Simulation summary

At the GGA-PBEsol level, a single Mo adatom on the W_0.75Cr_0.25 top layer of W(110) (remark: the added element's arrangement is assumed) shows an adatom–Cr bond length (shortest) at the most stable site of 2.21 angstrom, a Δz from the clean surface's topmost atom, at the most stable binding site of 1.67 angstrom, a Bader partial charge at the energetically preferred site of -0.12 e and an absolute Hirshfeld spin moment of the adatom at its most stable site of 0.00 Bohr magnetons.